Simulation summary

[PET-MAD, by classical dynamics] proustite Ag3AsS3, element: Ag, temperature: 500, vacancies: 2: log₁₀ Dtr of Ag (or upper bound) at 500 K for a vacancy fraction of 2% on its sublattice (universal-potential MD) = -5.93 cm²/s, log σ_ion (or upper bound) for Ag from uMLIP MD at T = 500 K and 2% Ag-site vacancy concentration = -0.78 S/cm, Arrhenius barrier E_act for Ag diffusion at a vacancy fraction of 2% on Ag sites, by MD with a universal ML force field = 0.36 eV